First-principles data

tetragonal MnZn3Te4 in #111, substitutional gallium impurity at the zinc site (site 2 of 2), 1 in 12 by PBEsol+DMFT → largest long-lived d-shell local moment in the paramagnetic state 4.771 μ_B, maximum equal-time d-shell moment 4.796 μ_B
rhombohedral Sr2CuO2Br (11-20) in #166, 6.0 Å film by PBEsol+U+D3 (remark: doubtful: it includes the strain energy of another functional's geometry) → surface energy γ 0.94 J/m^2
Zr3Pd4P4 in Immm by optB88-vdW → density of electronic states g(E) within roughly 0.4 eV on either side of the Fermi level 0.401 states/eV per atom
monoclinic HgZn4S3Te2 in #8, neutral sulfur vacancy (site 2 of 3), 30-atom cell by HSE06 → calculated largest Eg near the Fermi energy 1.684 eV, calculated HOMO-LUMO energy gap ΔEHL 1.684 eV
orthorhombic Rb2Co2NiS4 (110) in #69, 9.8 Å film by HSE06 → ionization potential (IP) 4.22 eV
cubic RhBiS in #198 by r²SCAN → calculated largest Eg near the Fermi energy 0.576 eV, calculated HOMO-LUMO energy gap ΔEHL 0.576 eV
orthorhombic triiron aluminide in #71 by PBEsol+SOC → magnetic moment 1.44 μ_B/atom; vs measured: Fe3Al (Fm-3m): saturation moment per atom 1.3 μB
PtSeTe in C2/m, neutral H interstitial, 36-atom cell, from the pure elements by PBEsol → defect formation energy 0.42 eV
rhombohedral MnFe2Ni2 in #166, substitutional ruthenium impurity at the iron site, 1 in 14 by AM05 → density of electronic states g(E) within roughly 0.4 eV on either side of the Fermi level 1.277 states/eV per atom, spin polarization near EF -22.52 %, maximum site-projected spin moment 2.998 μ_B
TiNiSi-type TiPtGe (010), 7.7 Å film by r²SCAN → average nearest-neighbour interatomic distance 2.507 Å, z_max − z_min of the slab's atomic positions 6.557 Å, shortest interatomic distance 2.421 Å
orthorhombic WCl3Br in #71, neutral chlorine-on-bromine antisite defect, 30-atom cell, from the pure elements by PET-OMat-S+D3(BJ) (machine-learned potential) → defect formation energy -0.40 eV
tetragonal LaRh4Sn6 in #121, substitutional lead impurity at the tin site (site 1 of 2), 1 in 18 by PBEsol → density of electronic states g(E) within roughly 0.4 eV on either side of the Fermi level 0.469 states/eV per atom
monoclinic Hf3ZrN2 in #12, substitutional carbon impurity at the nitrogen site (next to 4 Hf and 2 Zr), 1 in 12 by r²SCAN → density of electronic states g(E) within roughly 0.4 eV on either side of the Fermi level 0.632 states/eV per atom
tetragonal Sc2NiGa (110) in #123, 6.8 Å film by r²SCAN (remark: doubtful) → density of electronic states g(E) within roughly 0.2 eV on either side of the Fermi level 0.648 states/eV per atom
monoclinic TiAl2 in #12, substitutional lead impurity at the titanium site, 1 in 18 by PBEsol (remark: doubtful: it relaxed to a cell whose proportions differ from the given one's by over 8%) → ΔE_sub 3.46 eV
LaMnSbO6 in P312 by HISS → calculated largest Eg near the Fermi energy 4.866 eV, calculated HOMO-LUMO energy gap ΔEHL 4.866 eV, maximum site-projected spin moment 2.799 μ_B
NiSi2 in Fm-3m, (311) surface, 4.9 Å film by HSE06 → density of electronic states g(E) within roughly 0.2 eV on either side of the Fermi level 0.304 states/eV per atom
tetragonal Rh8Ni in #139 by MACE-MPA-0 (machine-learned potential) → elastic stiffness coefficient c44 167.8 GPa, ν_VRH 0.293, polycrystalline longitudinal elastic wave velocity vl 6.234 km/s, polycrystalline transverse sound velocity 3.372 km/s, elastic Debye temperature θD 466.0 K
orthorhombic ScTaCo2Bi2 (100) in #31, 4.3 Å film by HISS+SOC → EA 3.62 eV
orthorhombic InGa2As3 in #25, neutral gallium vacancy (site 3 of 3), 24-atom cell, from the pure elements by PET-MAD-S 1.6+D3(BJ) (machine-learned potential) → defect formation energy 3.63 eV
monoclinic SnGe3 in #12, neutral tin vacancy (next to 4 Ge), 32-atom cell by WC → calculated HOMO-LUMO energy gap ΔEHL 0.000 eV
TaMoSe4 in Pmma by HSE06+D3(BJ) → calculated VBM–CBM gap 0.00 eV
monoclinic Zn4In4PO9 in #8, close pair by HSE06 (remark: doubtful: it includes the strain energy of another functional's geometry) → pair binding energy (negative = bound) -1.659 eV
wolframite-type scandium tantalate, substitutional arsenic impurity at the oxygen site (next to 2 Sc and 1 Ta), 1 in 16 by PBEsol → total magnetization of the cell 1 μ_B, maximum site-projected spin moment 0.361 μ_B